| crystal | symmetry | system | theory | remark | result | measured |
|---|---|---|---|---|---|---|
| α-SnO | P4/nmm, no. 129 | - | PBE+D3(BJ) | - | formation energy -1.3 eV/atom | formation enthalpy -280.7 kJ/mol (298 K) |
| MgYAg | P31m | Au substituting for Ag (9-fold site), 1 in 9 | LDA | doubtful: it includes the strain energy of another functional's geometry | substitutional energy -1.3 eV | - |
| ZrSiC2(11-20) surface | P3m1, no. 156 | 6.6 Å thick | r²SCAN+SOC | - | valence band maximum below the vacuum level 3.9 eV | - |
| InGaSe2 | P63mc | under -1.5% of biaxial strain in the (0001) plane | PBE+D3 | - | calculated largest energy gap near the Fermi level 0.694 eV; calculated E_LUMO − E_HOMO 0.694 eV | - |
| ZrGe2O6 | C222, no. 21 | - | r²SCAN | doubtful: it includes the strain energy of another functional's geometry | formation energy -2.3 eV/atom | - |
| ordered Zr0.5Ti0.5O2 | P21, no. 4 | - | GGA-PBE | - | maximum zone-centre phonon frequency ω_max of the modelled cell 735.7 cm⁻¹ | - |
| ordered Ga0.25Al0.75 | Cmmm, no. 65 | Si atom occupying an Al lattice site (next to 8 Al and 4 Ga), 1 out of 24 | optB88-vdW | - | density of states within about 0.4 eV of the Fermi energy 0.390 states/eV per atom | - |
| ZrTaC2 | R-3m | (11-20) surface, 6.4 Å film | LDA | - | electron work function 3.6 eV | - |
| ordered TiW0.5Mo0.5Al6 | I4/mmm, no. 139 | neutral Ti vacancy, calculated in a cell of 32 atoms | GGA-PBEsol | - | density of states within about 0.4 eV of the Fermi energy 0.397 states/eV per atom | - |
| ZrSeTe | P3m1, no. 156 | 2D sheet, 3-layer | LDA | doubtful | electron work function 5.2 eV | - |
| SnOS | P213, no. 198 | Sc atom occupying a Sn lattice site, 1 out of 8 | GGA-PBE | doubtful: it includes the strain energy of another functional's geometry | substitutional energy -4.1 eV | - |
| L11 NiCu | R-3m | - | GGA-PBEsol | - | magnetic moment 0.0 μB per atom | - |
| willemite-II Si3N4 | - | neutral Si vacancy, 28-atom cell, N-rich growth conditions | GGA-PBEsol | - | E_form 8.1 eV | - |
| CoNi3Si4 | P21/m, no. 11 | - | vdW-DF-cx | - | calculated E_gap 0.0 eV | - |
| Ta3Nb2Si4C | Imm2 | - | optB88-vdW | - | density of states within about 0.4 eV of the Fermi energy 0.633 states/eV per atom | - |
| ordered W0.75Mo0.25S0.25Se1.75 | P3m1, no. 156 | Ta atom occupying a W lattice site (site 3 of 3), 1 out of 9 | GGA-PBE | doubtful: it includes the strain energy of another functional's geometry | substitutional energy -0.7 eV | - |